Simulation summary

PET-MAD-S 1.6 (machine-learned potential) run on YScIn₄N₆ (C2/m) finished: V/N = 12.7 Å^3/atom
SevenNet-l3i5 (machine-learned potential) run on CsPbInBr₄Cl₂ (C2) finished: V/N = 42.5 Å^3/atom
PET-OMat-S (machine-learned potential) run on HfPd₆In (P4/mmm) finished: V/N = 16.3 Å^3/atom
MACE-MPA-0 (machine-learned potential) run on Ba₃Sr₂In₄ (P3̄m1) finished: V/N = 38.7 Å^3/atom
DFT-PBEsol run on Mn2FePtNi2 (P4mm) finished: V/N = 12.3 Å^3/atom
PET-OMat-S (machine-learned potential) run on HfCoNiGa (F-43m) finished: V/N = 13.9 Å^3/atom
DFT (r2SCAN) run on Sc₃MnAl₃Si₂ (P6̄2m) (remark: not the ground state) finished: V/N = 17.0 Å^3/atom
hybrid DFT (HSE06) run on MnCo₂Bi₃S₆ (C2/m) (remark: doubtful) finished: V/N = 20.5 Å^3/atom
SevenNet-0 (machine-learned potential) run on MgZr₃Ir₂NiGa₂ (Amm2) finished: V/N = 17.5 Å^3/atom
DFT-PBEsol run on Sc₂IrAg (Fm3̄m) finished: V/N = 17.5 Å^3/atom
r²SCAN+rVV10 run on Ag₆Cu (R3̄) finished: V/N = 16.2 Å^3/atom
MACE-MPA-0 (machine-learned potential) run on TiCo (Pnma) finished: V/N = 13.3 Å^3/atom